Calculated properties

* gaseous MnCp(OH), name: (cyclopentadienyl)(hydroxo)manganese: ωB97M-V//ωB97X-D3(BJ) Mn 4s character of the excess-electron orbital in the relaxed anion 53 %, Mn 3d character of the excess-electron orbital in the relaxed anion 23 %, contribution from outside the free atoms' occupied shells to the extra electron's orbital in the optimised anion 19 %, root-mean-square (RMS) radius of the orbital occupied by the extra electron in the geometry-optimized anion 2.5 Å
* gaseous MnMe, name: methylmanganese: ωB97M-V//ωB97X-D3(BJ) Mn 4s character of the excess-electron orbital in the relaxed anion 67 %, Mn 3d character of the excess-electron orbital in the relaxed anion 12 %, C 2p character of the excess-electron orbital in the relaxed anion 5 %, contribution from outside the free atoms' occupied shells to the extra electron's orbital in the optimised anion 12 %, root-mean-square (RMS) radius of the orbital occupied by the extra electron in the geometry-optimized anion 2.5 Å